Calculated properties

r2SCAN meta-GGA run on Mg3Cd2S2Te3 (R3m), +1% (0001) biaxial strain finished: strain energy Es = 1.449 meV atom⁻¹, avg. in-plane stress (+ = tension) = 0.765 GPa
PET-OMat-S (machine-learned potential) run on Rh3La2Ge (R-3m), -3% (0001) biaxial strain finished: strain energy Es = 18.30 meV atom⁻¹, avg. in-plane stress (+ = tension) = -5.455 GPa
DFT (PBEsol) run on SiC (silicon carbide) (P4_2/mnm), +0.8% (001) biaxial strain finished: strain energy Es = 1.839 meV atom⁻¹, avg. in-plane stress (+ = tension) = 3.631 GPa
PET-MAD-S 1.6 (machine-learned potential) run on Rb3CsTeHI (Imm2), [100]–[010] shear strain: +3% finished: strain energy Es = 0.781 meV atom⁻¹, σ_shear = 0.184 GPa
rVV10 run on TiSn4S4Se6 (P3m1), +1.5% (0001) biaxial strain finished: strain energy Es = 3.910 meV atom⁻¹, avg. in-plane stress (+ = tension) = 1.635 GPa
DFT-LDA run on Ca3BaGe8 (R32), under uniaxial strain of -1.5% in the [0001] direction finished: strain energy Es = 1.423 meV atom⁻¹, σ (uniaxial, tension positive) = -1.260 GPa
PET-MAD-S 1.6 (machine-learned potential) run on chalcopyrite silver indium telluride, under uniaxial strain of +0.75% in the [110] direction finished: strain energy Es = 0.237 meV atom⁻¹, σ (uniaxial, tension positive) = 0.300 GPa
PET-OMat-S (machine-learned potential) run on L12 trinickel aluminide, under uniaxial strain of +1% in the [001] direction finished: strain energy Es = 0.421 meV atom⁻¹, σ (uniaxial, tension positive) = 1.245 GPa
r2SCAN+rVV10 run on PtHf3S3Se5 (P3m1), +1% (0001) biaxial strain finished: strain energy Es = 2.407 meV atom⁻¹, avg. in-plane stress (+ = tension) = 1.642 GPa
PET-MAD-S 1.6+D3(BJ) (machine-learned potential) run on Bi2SrO4 (C2/m), under uniaxial strain of -1% in the [001] direction finished: strain energy Es = 0.141 meV atom⁻¹, σ (uniaxial, tension positive) = -0.241 GPa
DFT (PBEsol) run on Al2GaPSb2 (P3m1), +2.4% (0001) biaxial strain finished: strain energy Es = 10.59 meV atom⁻¹, avg. in-plane stress (+ = tension) = 2.652 GPa
r2SCAN meta-GGA run on NbTaIn2O8 (P2), +1.5% (010) biaxial strain finished: strain energy Es = 5.068 meV atom⁻¹, avg. in-plane stress (+ = tension) = 4.453 GPa
BEEF-vdW run on spinel ZnGa2O4 (Fd-3m), +3% uniaxial strain along [110], other dimensions held finished: strain energy Es = 7.924 meV atom⁻¹, σ (uniaxial, tension positive) = 7.921 GPa
DFT (PBEsol) run on HfRuIrAl (F-43m), +2% uniaxial strain along [111] finished: strain energy Es = 5.288 meV atom⁻¹, σ (uniaxial, tension positive) = 5.694 GPa
Stillinger-Weber (force field) run on zinc-blende ZnTe, +2.25% (111) biaxial strain finished: strain energy Es = 8.030 meV atom⁻¹, avg. in-plane stress (+ = tension) = 2.062 GPa
r2SCAN meta-GGA run on CdCN2 (cadmium cyanamide) (R-3m), [11-20]–[1-100] shear strain: +3.6% finished: strain energy Es = 1.602 meV atom⁻¹, σ_shear = 1.079 GPa
MS0 run on InSc2YN4 (P4mm), +1.5% (001) biaxial strain finished: strain energy Es = 3.699 meV atom⁻¹, avg. in-plane stress (+ = tension) = 4.835 GPa
MEAM (force field) run on A15 iron (Pm-3n), +1.2% (001) biaxial strain finished: strain energy Es = 3.653 meV atom⁻¹, avg. in-plane stress (+ = tension) = 3.981 GPa
SG4 run on Sc2PbSnO6 (R3), +1% biaxial strain in the (0001) plane finished: strain energy Es = 2.064 meV atom⁻¹, avg. in-plane stress (+ = tension) = 2.882 GPa
CHGNet 0.3.0 (machine-learned potential) run on NiSrSi (P4/nmm), +1% (001) biaxial strain (remark: doubtful: it relaxed to a cell whose proportions differ from the given one's by over 8%) finished: strain energy Es = 1.053 meV atom⁻¹, avg. in-plane stress (+ = tension) = 0.614 GPa
DFT (PBEsol) run on CaS (P63/mmc), -0.5% uniaxial strain along [11-20] finished: strain energy Es = 0.163 meV atom⁻¹, σ (uniaxial, tension positive) = -0.454 GPa
PET-OMat-S (machine-learned potential) run on Ru2AlSi (Fm-3m), -0.5% uniaxial strain along [110] finished: strain energy Es = 0.281 meV atom⁻¹, σ (uniaxial, tension positive) = -1.390 GPa
DFT-LDA run on Zn2SSe (P3m1), +2.25% [0001] uniaxial strain, lateral dimensions fixed finished: strain energy Es = 4.164 meV atom⁻¹, σ (uniaxial, tension positive) = 3.303 GPa
DFT-LDA run on AuCaSrSb (F-43m), under uniaxial strain of +0.75% in the [100] direction finished: strain energy Es = 0.254 meV atom⁻¹, σ (uniaxial, tension positive) = 0.453 GPa